Calculated properties

Compound	Symmetry	Theory	Result
BaHgIn3	I4mm	r2SCAN meta-GGA	ε_2^inter(3 eV) 13; ε_2^inter(5 eV) 4.0
CaLa4Te5	I4/mmm	r2SCAN+rVV10	ε_2^inter(3 eV) 1.8; ε_2^inter(5 eV) 9.2
Sc4Rh3Al	P4/mmm	r2SCAN meta-GGA	ε_2^inter(3 eV) 11; ε_2^inter(5 eV) 10
MgPd2ZnAl2	P-3m1	r2SCAN meta-GGA	ε_2^inter(3 eV) 10; ε_2^inter(5 eV) 5.3
Hf6NiSn2	P-62m	r2SCAN meta-GGA	ε_2^inter(3 eV) 12; ε_2^inter(5 eV) 8.7
Ca3Pt3Zn	Cmcm	r2SCAN meta-GGA	ε_2^inter(0.5 eV) 48; ε_2^inter(0.75 eV) 33; ε_2^inter(1 eV) 36; ε_2^inter(1.25 eV) 22; ε_2^inter(1.5 eV) 14; ε_2^inter(2 eV) 12
NaHf2Te4	P2/m	r2SCAN+rVV10	ε_2^inter(0.5 eV) 0.37; ε_2^inter(0.75 eV) 0.12; ε_2^inter(1 eV) 1.0; ε_2^inter(1.25 eV) 6.9; ε_2^inter(1.5 eV) 8.9; ε_2^inter(2 eV) 6.4
MgIr2Al3	Cmmm	r2SCAN meta-GGA	ε_2^inter(0.5 eV) 30; ε_2^inter(0.75 eV) 8.4; ε_2^inter(1 eV) 4.6; ε_2^inter(1.25 eV) 3.7; ε_2^inter(1.5 eV) 3.2; ε_2^inter(2 eV) 3.8
Fe2Co	Cmcm	r2SCAN meta-GGA	ε_2^inter(0.5 eV) 25; ε_2^inter(0.75 eV) 24; ε_2^inter(1 eV) 22; ε_2^inter(1.25 eV) 21; ε_2^inter(1.5 eV) 19; ε_2^inter(2 eV) 18
NiCu2Au	Pmmm	r2SCAN meta-GGA	ε_2^inter(0.5 eV) 31; ε_2^inter(0.75 eV) 34; ε_2^inter(1 eV) 42; ε_2^inter(1.25 eV) 37; ε_2^inter(1.5 eV) 30; ε_2^inter(2 eV) 18
In6SnBi	P4/mmm	r2SCAN meta-GGA	ε_2^inter(0.5 eV) 144; ε_2^inter(0.75 eV) 103; ε_2^inter(1 eV) 61; ε_2^inter(1.25 eV) 47; ε_2^inter(1.5 eV) 30; ε_2^inter(2 eV) 19
Sc3NiPd2Ga3	P-62m	r2SCAN meta-GGA	ε_2^inter(3 eV) 13; ε_2^inter(5 eV) 6.9
Cu2ZnSi	R-3m	r2SCAN meta-GGA	ε_2^inter(0.5 eV) 81; ε_2^inter(0.75 eV) 76; ε_2^inter(1 eV) 57; ε_2^inter(1.25 eV) 35; ε_2^inter(1.5 eV) 44; ε_2^inter(2 eV) 27
V6FeSi	Pm-3	r2SCAN meta-GGA	ε_2^inter(3 eV) 19; ε_2^inter(5 eV) 11
MgZr2Rh3	P4/mmm	r2SCAN meta-GGA	ε_2^inter(3 eV) 13; ε_2^inter(5 eV) 12
Ta2NbP	Cmcm	r2SCAN meta-GGA	ε_2^inter(3 eV) 18; ε_2^inter(5 eV) 12